DFT results

An In atom (bonded to 5 O; to 6 O without the defect; 2.49 Å from the defect) at an O vacancy holding two H (charge 0; as two H on metals; the missing O was bonded to 1 In, 1 Ga and 1 Zn; nearest metals Ga at 1.9 Å, Zn at 2.3 Å, In at 2.5 Å, Ga at 2.8 Å and Ga at 3.1 Å) in amorphous form of InGaZnO₄ was studied in r²SCAN (remark: such values missed their lab check, which had only other elements; a learned potential made the glass; includes a lasting rearrangement of the glass), where its quadrupole coupling C_Q of ¹¹⁵In equals 253 MHz and its field-gradient asymmetry η equals 0.42.
Within optB88-vdW//rev-vdW-DF2, NH₂ on Mo(321) (supercell area of 1.11 nm²) is found to have a mean formation energy per adsorbate (12.6 per nm², against NH3(g) and H2(g)) of -0.93 eV and a mean formation energy per adsorbate (16.2 per nm², against NH3(g) and H2(g)) of -0.58 eV.